Calculated properties

KMn(CO3)F (space group P-6c2) | r2SCAN+U | resultant moment per magnetic site with spin orientations relaxed 0.00 Bohr magnetons